Calculations on SiCl3CH3 adsorbed on the W (110) facet with RPBE//rev-vdW-DF2 (remark: the same calculation in rev-vdW-DF2 missed its lab check) yield a binding energy to the surface (negative if bound) of 0.39 eV and a ΔE_form (ref. CH4(g), SiH4(g), HCl(g), H2(g)) of -1.57 eV.